Crystal, Symmetry, System, Theory, Remark, Result, expt.
CdI2-type FeBr2, P-3m1, +1% uniaxial strain along [11-20], r2SCAN, -, density of states within about 0.2 eV of the Fermi level 0.815 states/eV per atom; mean Fermi velocity 1.504 10⁵ m/s; spin polarisation near the Fermi level -100 %; largest spin moment on one atom 3.488 μB, "unstrained FeBr2 (CdI2 type, P-3m1): ordered moment = 4.4 μB (for Fe, extrapolated to 0 K)"
MnWAl₂, P4/mmm, -, PBE, -, density of states within about 0.2 eV of the Fermi level 0.626 states/eV per atom; mean Fermi velocity 3.578 10⁵ m/s; spin polarisation near the Fermi level -4.72 %; largest spin moment on one atom 2.576 μB, -
CoGe, Pm3̄m, -, LDA, -, density of states within about 0.2 eV of the Fermi level 0.939 states/eV per atom; mean Fermi velocity 2.893 10⁵ m/s; spin polarisation near the Fermi level -46.54 %; largest spin moment on one atom 0.561 μB, -
Zr₂CSe, P6₃/mmc, lattice fixed to that of Zr₂CS, PBEsol, -, density of states within about 0.2 eV of the Fermi level 0.176 states/eV per atom, -
PbHgSe₂, R3̄m, -, revTPSS, doubtful, density of states within about 0.2 eV of the Fermi level 0.127 states/eV per atom, -
Zr5C2N3, C2/m, -, WC, -, density of states within about 0.2 eV of the Fermi level 0.255 states/eV per atom, -
WTiSe₂Te₂, P6̄m2, -, vdW-DF-C09, -, density of states within about 0.2 eV of the Fermi level 0.467 states/eV per atom, -
PtTe, Fm3̄m, -, WC, -, density of states within about 0.2 eV of the Fermi level 0.527 states/eV per atom; mean Fermi velocity 11.34 10⁵ m/s, -
W₃Co₃GeSi₂, P6̄2m, -, revTPSS, -, density of states within about 0.2 eV of the Fermi level 0.970 states/eV per atom, -
InGaNSb, P3m1, -, PBEsol+D3(BJ), -, density of states within about 0.2 eV of the Fermi level 0.202 states/eV per atom, -
RhFeCoSi, F4̄3m, -, LDA, -, density of states within about 0.2 eV of the Fermi level 1.488 states/eV per atom; mean Fermi velocity 1.861 10⁵ m/s; spin polarisation near the Fermi level -66.39 %; largest spin moment on one atom 2.588 μB, -
MoIr, P6̄m2, -, r2SCAN, -, density of states within about 0.2 eV of the Fermi level 0.747 states/eV per atom; mean Fermi velocity 6.000 10⁵ m/s; energy relative to the P-3m1 structure -320.6 meV/atom, -